| formula | functional | remark | distance from the Cr atom to its nearest neighbour, Te (charge +1) [Å] | Bader charge of the Cr atom (charge +1) [e] | distance from the Cr atom to its nearest neighbour, Te (charge 0) [Å] | Bader charge of the Cr atom (charge 0) [e] | distance from the Cr atom to its nearest neighbour, Te (charge -1) [Å] | Bader charge of the Cr atom (charge -1) [e] |
|---|---|---|---|---|---|---|---|---|
| free-standing 2H-WTe$_{2}$ monolayer with Cr at the W site | DFT-HSE06 | such sites, shapes and spins missed their lab check | 2.68 | 0.84 | 2.69 | 0.85 | 2.64 | 0.87 |